Calculated properties

Q: What does LAK on r2SCAN geometries give for a Zn atom (bonded to 4 O at 1.92 to 2.00 Å) in amorphous In-Ga-Zn-O (In:Ga:Zn = 3:1:2) (quenched sample no. 2, free of defects) (remark: such values missed their lab check; a learned potential made the glass)?
A: The quadrupole coupling C_Q of ⁶⁷Zn is 10.3 MHz.

Task: estimate the r2SCAN meta-GGA result for a Zn atom (bonded to 5 O; 2.37 Å from the defect) at interstitial H (charge +1; as a hydroxyl; nearest metals Zn at 2.3 Å, Zn at 2.4 Å, Zn at 2.4 Å, Zn at 2.5 Å and Zn at 2.9 Å) in amorphous InZnO_x (In/Zn = 1/5) (remark: such values missed their lab check; a learned potential made the glass; includes a lasting rearrangement of the glass).
Answer: quadrupole coupling C_Q of ⁶⁷Zn 20.1 MHz and field-gradient asymmetry η 0.39